Simulation summary

compound; symmetry; case; method; remark; result
Mg4In4Sn; I4/mmm; neutral Sn interstitial, 27-atom cell; rMS-RPBEl; -; density of states within about 0.4 eV of the Fermi level 0.387 states/eV per atom
Mg2Co4As3P; Amm2; -; DFT-HSE06; -; net moment 0.31 μB per atom
Cd3Ga2HfO8; P1; Cu_Cd (site 3 of 3), 1/6 substitution; DFT-r2SCAN; -; "net spin moment of the cell 1 μB; largest spin moment on one atom 0.663 μB"
MoAl5; R-3c; -; OFR2; -; density of states within about 0.4 eV of the Fermi level 0.262 states/eV per atom
Zr4Ti2NbN7; R-3m; -; r²SCAN-L; -; energy of formation -1.73 eV per atom
V3Al2C; P4132; B_C, 25% B doping; DFT (LDA); -; density of states within about 0.4 eV of the Fermi level 0.553 states/eV per atom
Cs2IrPdO6; P-3m1; Pd_i^{0}, 30-atom simulation cell, with respect to the elemental phases; DFT-PBEsol; "not the ground state; doubtful"; defect formation energy 0.92 eV
monoclinic indium niobate; -; -; DD-r²SCANH; -; "calculated widest gap near the Fermi level 5.549 eV; calculated gap between filled and empty levels 5.549 eV"
CsFeF4; Pbcm; Co substituting for Fe, 25% Co; DFT-HSE06; "not the ground state; doubtful"; calculated widest gap near the Fermi level 3.346 eV
RbAmO2F2; R-3m; (11-20) surface plane, 4.2 Å thin film; DFT-r2SCAN; -; net moment 0.67 μB per atom
BiTe2; C2/m; sheet, 1 layer; PBEsol+D3(BJ); -; calculated smallest direct gap 1.075 eV
Sr2CaBN3; P4/mmm; -; DFT-PBEsol; -; lowest optical phonon at the zone centre (negative if imaginary) 27.10 cm⁻¹